We ran GGA-PBEsol on Li2MnFeV2O8 in C2/m and found that its mean nearest-neighbor separation is 1.790 angstrom, its lattice constant a is 8.491 angstrom, its β (conventional cell) is 90.21 deg and its mean Mn–neighbor distance (6 nearest neighbors) is 2.116 angstrom.
When the B3N2P(010) surface in Cm (5.3 Å thin film) is calculated with GGA-PBE, the mean nearest-neighbor separation is 1.464 angstrom, the slab thickness between the outermost nuclei is 4.388 angstrom and the minimum interatomic distance is 1.286 angstrom.
We ran GGA-PBEsol on the (001) surface of GdScO3 in Pnma (5.4 Å film) and found that its mean nearest-neighbor separation is 2.061 angstrom, its slab thickness between the outermost nuclei is 4.292 angstrom and its minimum interatomic distance is 1.987 angstrom.
When the Ga5P3As2(100) surface in I-4m2 (4.0 Å thin film) is calculated with GGA-PBE, the mean nearest-neighbor separation is 2.337 angstrom, the slab thickness between the outermost nuclei is 6.397 angstrom and the minimum interatomic distance is 2.301 angstrom.
We ran GGA-PBEsol on the GaCa(100) surface in Cmcm (7.9 Å thin film) and found that its mean nearest-neighbor separation is 2.826 angstrom, its slab thickness between the outermost nuclei is 6.065 angstrom and its minimum interatomic distance is 2.560 angstrom.
We ran GGA-PBE on the Cd3Sc(0001) surface in P63/mmc (9.8 Å thin film) and found that its mean nearest-neighbor separation is 3.053 angstrom, its slab thickness between the outermost nuclei is 7.600 angstrom and its minimum interatomic distance is 3.028 angstrom.
When the NiPtGeSi(010) surface in Pmc21 (11.8 Å thin film) is calculated with GGA-PBEsol, the mean nearest-neighbor separation is 2.350 angstrom, the slab thickness between the outermost nuclei is 10.48 angstrom and the minimum interatomic distance is 2.307 angstrom.
We ran GGA-PBE on the (110) surface of CoPdGeSi in P4mm (7.0 Å film) and found that its mean nearest-neighbor separation is 2.363 angstrom, its slab thickness between the outermost nuclei is 4.933 angstrom and its minimum interatomic distance is 2.219 angstrom.